{"formula": "elementary step AlFI₂* → AlI₂* + F* at the Al/Ni-terminated (110) surface of NiAl", "xc": "harmonic transition-state theory on r²SCAN+rVV10//rev-vdW-DF2", "remark": "the same calculation in rev-vdW-DF2 missed its lab check on barriers; a bond is so stretched that an adsorbate may be little more than its pieces", "log10(k_f/s⁻¹) at 200 °C": 1.7, "log10(k_f/s⁻¹) at 300 °C": 3.7, "log10(k_f/s⁻¹) at 400 °C": 5.1}